Computed values

Formula, Space group, System, Theory, Remark, Result
amorphous GaZnO_x (Ga/Zn = 1/5), -, "O atom (neighbours Zn at 1.97 Å (which has 4 O), Zn at 2.00 Å (3 O), Zn at 2.06 Å (4 O), Zn at 2.16 Å (4 O); 1.76 Å from the defect) at an O vacancy holding one H (charge -1; as H on metal; the missing O was bonded to 1 Ga and 3 Zn; nearest metals Ga at 1.7 Å, Zn at 1.8 Å, Zn at 2.3 Å, Zn at 2.6 Å and Zn at 3.1 Å)", HSE06 on r2SCAN geometries, "such values missed their lab check; a learned potential made the glass; it may ionize in a larger cell; metals trap two of the electrons, and in HSE06 such forms are almost never as stable as charge +1; the sign means little, as η is near 1", nuclear quadrupole coupling constant C_Q of ¹⁷O 1.59 MHz; EFG asymmetry parameter η 0.94
gas-phase dissociative electron attachment e⁻ + Ti(OMe)4(NHMe2) → Ti(OMe)3(NHMe2)⁻ + OCH3, -, -, ωB97M-V//ωB97X-D3(BJ), not checked against measurements; a ground state's spin is unsure; spin-contaminated, "Eth (thermochemical, 0 K) 4.10 eV"
amorphous In-Ga oxide (In:Ga = 2:1), -, "In atom (bonded to 5 O; 3.63 Å from the defect) at interstitial H (charge -1; as H on metal; nearest metals In at 1.8 Å, Ga at 2.5 Å, Ga at 2.8 Å, Ga at 2.9 Å and Ga at 3.0 Å)", HSE06 on r2SCAN geometries, "such values missed their lab check, which had only other elements; a learned potential made the glass; usually not the lowest form at this charge; includes a lasting rearrangement of the glass", QCC C_Q for In-115 217 MHz
RuTi, Pm-3m, "Na migration by the vacancy mechanism, on Ti's site, paired with a vacancy of Ti", r2SCAN, -, QTAIM (Bader) net atomic charge of Na at the saddle point 0.73 e; magnetic moment of Na at the transition state 0 μ_B; relaxation volume at the saddle point 1.6 Å3; minimum Na-Ru distance at the transition state 2.71 Å; minimum Na-Ti distance at the transition state 3.02 Å
gas-phase reaction Ca(OMe)2 → Ca(OMe) + OMe, -, -, a collision-limit estimate on CCSD(T)//PBE0-D3(BJ), not checked against measurements, upper bound on log10(k∞/s⁻¹) at 200 °C -27.5; upper bound on log10(k∞/s⁻¹) at 300 °C -19.7; upper bound on log10(k∞/s⁻¹) at 400 °C -14.2
SiO2/Si(001), -, Si atom (bonded to 4 Si at 2.34 to 2.37 Å; 4.4 Å from the defect's centre; 2.4 Å into the Si from the interface) at P on Si's site with added H (charge 0; 3.2 Å into the Si from the interface) in a stack, PBEsol ΔSCF on HSE06 geometries, atoms' shifts narrowly missed their lab check; one small model of the interface; the frozen core made Si's shifts 12% too large in test molecules, Si 2p core-level binding-energy shift ΔEB from the average peak position inside the pristine silicon -0.20 eV; initial-state contribution to the Si 2p core-level shift relative to the mean line position inside the defect-free Si -0.30 eV; final-state contribution to the Si 2p core-level shift relative to the mean line inside defect-free Si 0.10 eV
bare (0001)-oriented slab of hexagonal La2O3, -, "Cl atom (in Cl3Si; bonded to Si, and to La of the surface; one of 3 alike) of reacted SiCl4 (split into Cl3Si (on La and O) and Cl (on La)), at a coverage of 0.83/nm²", PBEsol ΔSCF on r2SCAN+rVV10 geometries, "not checked against measurements; other products may be lower; a little less sure, as it converged slowly", ΔBE(Cl 2p3/2) vs. Cl bonded to Si in SiCl4(g) -1.45 eV
o-Hf0.5Zr0.5O2(100) on a-Al2O3, -, O atom (bonded to 3 Al at 1.81 to 1.83 Å; 2.6 Å from the defect's centre; 2.3 Å into the amorphous Al2O3 from the interface) at an O vacancy (charge +2; at the interface) in a stack, HSE06, one small model of the interface; the alloy is an ordered stand-in, IAO-derived net atomic charge q(O) in the ground state -0.88 e
ZrSi2, Cmcm, "magnesium diffusion by exchange with a vacancy, substitutional on the Si site, bound to V_Si, lattice parameters c < a < b", RPBE on r2SCAN geometries, not checked against measurements; activation energies built on it missed their lab check, "migration energy along [001] 1.03 eV; in-plane (010) migration barrier, upper bound 1.06 eV; upper bound on the 3D migration barrier 2.02 eV; maximum saddle-point energy of the dopant-moving jumps, with the lowest dopant–vacancy pair as zero 0.35 eV"
dehydrated amorphous SiO2 surface exposing strained silicon atoms and bearing 1.4 free OH groups per square nanometer, -, "reacted SiH3(NMe2) (split into C2H8NSi (on O) and H (on Si)), at a coverage of 0.69/nm²", r2SCAN on r2SCAN+rVV10 geometries, "one small patch, and a learned potential made the glass; the surface is metastable, as it has a lower form; other products may be lower", vacuum-level shift upon adsorption (vs. the adsorbate-free surface) -0.40 eV
α-Al2O3, R-3c, "C on O's site next to Ga on Al's site, charge -1, spin 1/2, about C1 symmetry, nucleus: Al with 5 O at 1.87 to 2.08 Å and 1 C at 1.97 Å, 1.97 Å from the atom with the most spin", r2SCAN on HSE06 geometries, -, ²⁷Al CQ -9.99 MHz; atomic spin population (Voronoi partitioning) 0.037 electrons
alpha-MoTe2, -, "H_i defect, atoms exchanged with reservoirs of the pure elements", r2SCAN+rVV10 with HSE06 band edges, not checked against measurements, defect formation energy at mid-gap 0.31 eV; q minimizing the formation energy E_f(q) at EF = Eg/2 above the VBM 1 e